Simulation summary

Calculations on diffusion of Re along a Σ9 (114)[1-10] symmetrical tilt grain boundary in body-centred cubic Mo with GGA-PBEsol (remark: the same calculation in r2SCAN missed its lab check) yield a migration barrier of the Re interstitial or interstitialcy (along [1-10]) of 1.06 eV and a migration barrier of the Re interstitial or interstitialcy (along [22-1]) of 1.18 eV.